Calculated properties

formula	space group	case	theory	remark	a_iso(²⁷Al) [MHz]	²⁷Al anisotropic hyperfine constant b (A∥ = a + 2b) [MHz]
wurtzite AlN	P63mc	Au on Al's site, charge +1, spin 3/2, about C3v symmetry, nucleus: Al with 4 N at 1.88 to 1.89 Å, 3.14 Å from the atom with the most spin, mean of 3 alike	r²SCAN on HSE06 geometries	the isotropic part lacks core polarization	-2.72	0.45